Crystal & Space group & Functional & Computed band gap [eV] \\
\hline
cubic Ca3BaS & Pm-3m, #221 & GGA-PBE & 0.0 \\